ZrSe5 [Cmcm], -2.4% uniaxial strain along [001] by optPBE-vdW (remark: doubtful) => wavenumber of the lowest-lying optical phonon at the Brillouin zone centre (negative if imaginary) -39.42 cm^-1